Simulation summary

Task: estimate the hybrid DFT (HSE06) result for Ta3Ru [Pm-3n].
Answer: volume 17 Å³/atom

Q: What does DFT (PBEsol) give for Ni4AuCuSn2 [Amm2, no. 38]?
A: The formation energy is -0.1 eV/atom.

Q: What does hybrid DFT (HSE06) give for Cd2HgZnSe3S [Pmm2, no. 25]?
A: The volume is 27 Å³/atom.

Task: estimate the SevenNet-0 (machine-learned potential) result for Pd2AgSn [Fm-3m].
Answer: formation energy -0.4 eV/atom

Q: What does DFT (PBEsol) give for Ti2Pt2NiCuAl2 [P-4m2, no. 115] (under 2.5 GPa) (remark: without LO-TO splitting)?
A: The highest zone-center phonon is 342 cm-1.

Q: What does DFT (PBEsol) give for HfNi2Si2 [I4/mmm, no. 139] (uniaxial strain ε = -1% along [001])?
A: The density of states within about 0.2 eV of the Fermi level is 0.509 states/eV per atom, the Drude plasma energy (mean over directions) is 5.438 eV, the Drude plasma energy (in the basal plane) is 4.794 eV, the Drude plasma energy (along c) is 6.539 eV, the resistivity times mean free path, ρλ (mean over directions) is 9.589 10⁻¹⁶ Ω m² and the resistivity times mean free path, ρλ (in the basal plane) is 11.48 10⁻¹⁶ Ω m².

Q: What does r2SCAN+SOC give for LuVS4 [C2/c, no. 15]?
A: The density of states within about 0.4 eV of the Fermi level is 0.225 states/eV per atom.

Task: estimate the DFT (PBEsol) result for Ti2MoAl5 [I4/mmm].
Answer: density of states within about 0.2 eV of the Fermi level 0.712 states/eV per atom, shear modulus (Hill average) 59.61 GPa, Young's modulus (Hill average) 155.5 GPa, elastic constant C11 158.1 GPa, elastic constant C12 121.7 GPa and elastic constant C13 114.4 GPa

Q: What does PET-OMat-S (machine-learned potential) give for NiWB2 [Pm, no. 6]?
A: The volume is 9 Å³/atom.

Task: estimate the r2SCAN+SOC result for Ir4Bi4TeSe3 [R3, no. 146] (remark: doubtful: it includes the strain energy of another functional's geometry).
Answer: formation energy -0.2 eV/atom

Task: estimate the DFT (r2SCAN) result for Ni6Cu2C [Fm-3m].
Answer: resistivity at 300 K 7 μΩ cm

Task: estimate the DFT (r2SCAN) result for Ti2VMoC4 [P2/m, no. 10].
Answer: resistivity at 300 K 37 μΩ cm

Q: What does DFT (r2SCAN) give for MgZn3S3Se [Cm, no. 8]?
A: The density is 3.891 g/cm³, the mean distance to the nearest neighbour is 2.361 Å, the lattice constant a is 12.92 Å, the lattice constant b is 3.906 Å, the lattice constant c is 6.790 Å and the β of the conventional cell is 99.91 °.

Q: What does TASK give for MgAl2SnO6 [R3, no. 146]?
A: The electron effective mass is 0.47 m_e.

Task: estimate the rev-vdW-DF2 result for Ga2TeSe [R3m] (remark: without LO-TO splitting).
Answer: highest zone-center phonon 281 cm-1

Q: What does DFT (PBEsol) give for TiSi2C3 [P63mc]?
A: The formation energy is -0.1 eV/atom.